| Formula | Symmetry | Method | Remark | Enthalpy of mixing ΔH_mix from the C2221 end members Sc₃TaO₇ and Sc₃NbO₇ [meV per atom] |
|---|---|---|---|---|
| NbTaSc₆O₁₄ | #5 | PBE | doubtful: the cell and its end members may not have kept one structure | -0.130 |